DFT results

| Crystal | Space group | Case | Method | Remark | Result |
|---|---|---|---|---|---|
| As2Se3 | C2/m | interstitial C | r²SCAN+rVV10 with HSE06 band edges | a lower state may be missing; this method missed its lab check | highest stable defect charge state 2 e; lowest stable charge state q -2 e |
| bromellite (beryllium oxide) | - | substitutional sulfur on the oxygen site (S_{O}) | HSE | a charge may not be stable; the host's gap may be too narrow | (+2/+1) level relative to the valence band maximum 1.51 eV; (+2/+1) level's depth below the conduction band minimum 8.06 eV; (+1/0) level relative to the valence band maximum 1.54 eV; (+1/0) level's depth below the conduction band minimum 8.03 eV |
| clean Ru(0001) | - | inhibitor layer of butanal (bound by butanal → C4H7O* + ½ H2), 1.57 nm² surface unit cell | r²SCAN+rVV10 | this method missed its lab check on layers' densities and losses | saturation packing density, limited by available sites or by a loss of over 1.3 eV in energy gain relative to the first molecule 3.8 molecules per nm² |
| N on O's site in amorphous InGaZnO4 of low density (4.75 g/cm³) | - | at an O site originally bonded to Ga at 1.86 Å, Ga at 1.89 Å, In at 2.23 Å | HSE | a learned potential made the glass; not checked against measurements, and a related check on crystals missed; one site in one model; includes a lasting rearrangement of the glass | (+1/-1) level relative to the valence band maximum 1.75 eV |
| unsupported (101) nanosheet comprising 5 cationic layers of orthorhombic Pca21-Hf0.5Zr0.5O2 | - | polarization along the c axis, alternating Hf/Zr layers, bare surfaces | HSE06 on r²SCAN+rVV10 geometries | not checked against measurements; includes the effect of the field from its faces' net charge; it may have no barrier to the lower form; only metastable | surface excess energy per unit area relative to the parent crystal, averaged over both sides 1.720 J/m2; energy difference E − Em (m: bulk monoclinic P21/c phase) 856.7 meV per cation |
| AlMe3 adsorbed on zinc-blende ZnS(110), with one H2S for each top Zn, a third of them split into SH and H | - | coverage 0.82 per nm², intact | r²SCAN+rVV10 | not checked against measurements | E(adsorbate/surface) − E(surface) − ½E(Al2Me6) -0.40 eV |
| one F atom replacing one O atom in amorphous In-Ga-Zn oxide (In:Ga:Zn atomic ratio 1:2:1) | - | O site, original bond lengths 1.86 Å (Ga), 2.06 Å (In), 2.16 Å (In), Fermi energy at the CBM, relative to ½F2 and ½O2 | r²SCAN | a learned potential made the glass; not checked against measurements; one site in one model; may include the glass's own relaxation; the ion has left its site, so it's more like an interstitial near a neutral vacancy | defect formation energy, q = -1 0.06 eV |
| B1-MgO/B1-CaO (110) superlattice | - | 2 and 2 cation planes in turn, stress-free, space group Pmmn | r²SCAN+rVV10 | not checked against measurements | mean bond distance around Mg 2.169 Å; shortest Mg–X bond (X = any bonded atom) 2.096 Å; effective coordination number of Mg 5.7; maximum displacement of magnesium atoms from their ideal sites 0.06 Å; mean bond distance around Ca 2.319 Å; shortest Ca–X bond (X = any bonded atom) 2.291 Å |
| elementary step SiHOH* + * → SiOH* + H* on Mo3Si(110) with Si termination | - | - | r²SCAN+rVV10//rev-vdW-DF2 | the same calculation in rev-vdW-DF2 missed its lab check; the top lies below the separated reactants or products | activation energy from the adsorbed reactant 0.21 eV |
| gaseous ScH(OMe)2 | - | name: hydridodimethoxoscandium | B2GP-PLYP-D3(BJ)//ωB97X-D3(BJ) | not checked against measurements | ionisation energy (vertical) 9.20 eV; AIE 8.53 eV; electron affinity at the fixed neutral geometry 0.12 eV; EA_adiab 0.33 eV; negative-ion vertical detachment energy 0.54 eV |
| SnO2 (P42/mnm) with Nb on 2.08% of the Sn sites (5.7×10²⁰ cm⁻³) | - | periodic array of neutral dopants, at the undoped r2SCAN lattice, no spin-orbit coupling | LAK on r²SCAN geometries | not checked against measurements; dopant states pin the Fermi level, so the carrier count is an estimate | mean energy of the second-lowest Nb d level in the conduction band (above the valence band edge) 2.99 eV; bottom of the second-lowest Nb d level in the conduction band (above the valence band edge) 2.97 eV; top of the second-lowest Nb d level in the conduction band (above the valence band edge) 3.01 eV; filling of the second-lowest Nb d level in the conduction band 3 %; share on Nb of the second-lowest Nb d level in the conduction band 69 % |
| La/Nb co-substituted Pca2₁ ZrO2 (La on 6.25% of cation sites, Nb on 6.25% of cation sites) | - | film orientation (001), biaxial strain -2%, alloy model: one Zr28La2Nb2O64 SQS, domain state: single, tensor axes: 1 = long axis, 3 = P direction from the fluorite reference | GGA-PBEsol | not checked against measurements | d33,f along the film normal -3.27 pm/V |